HSE run on CrLi2OCl5 (Cm) finished: lattice parameter a = 6.661 Å, unit-cell edge length b = 10.97 Å, unit-cell parameter c = 6.278 Å, crystal density = 2.095 g/cm³, average nearest-neighbor distance = 2.104 Å, lattice parameter β (conventional cell) = 116.5 °
r²SCAN+rVV10 run on Ga4Mn (Im-3m), +2% (001) biaxial strain finished: volume per atom = 17.6 Å³ per atom